Simulation summary

r2SCAN meta-GGA run on Ga4Zn3AgY2 (P-4m2, #115) finished: stiffness coefficient c11 = 135 GPa, stiffness coefficient c12 = 48.4 GPa, stiffness coefficient c13 = 72.5 GPa, stiffness coefficient c33 = 136 GPa, stiffness coefficient c44 = 47.7 GPa, stiffness coefficient c66 = 45.7 GPa
r2SCAN meta-GGA run on NpAlCdO6 (P-31c, #163) finished: Vzz(Np) = 33.0 ×10²¹ V/m², η of the EFG at Np = 0.00, Vzz(O) = -3.29 ×10²¹ V/m², η of the EFG at O = 0.82, magnitude of CQ(O) = 2.04 MHz, highest nuclear quadrupole resonance frequency of oxygen = 0.555 MHz
r2SCAN meta-GGA run on Zn2Au3Pd4 (C2/m, #12) finished: real relative permittivity (n² − k²) at 633 nm = -7.0, imaginary part of the dielectric function at 633 nm = 16
r2SCAN meta-GGA run on Mn2AsP (Pmma) finished: total magnetic moment per atom = 1.75 μ_B/atom